Computed values

compound; symmetry; method; formation energy [eV/atom]
monoclinic CaAgTe2; C2/m; r2SCAN; -0.91
monoclinic Mg3RuO5; C2/m; r2SCAN; -2.34